PBEsol run on alpha-germanium telluride [R3m], (11-20)-oriented surface, film 10.4 angstroms in thickness finished: electron affinity = 4.26 eV; vs expt.: GeTe (R3m): electron affinity 4.2 eV (2e+20 carriers per cm³, from Al-Al2O3-GeTe junction, tunnelling)
LDA run on Al3GaP3As [R3m], (11-20)-oriented surface, film 5.8 angstroms in thickness finished: electron affinity = 5.36 eV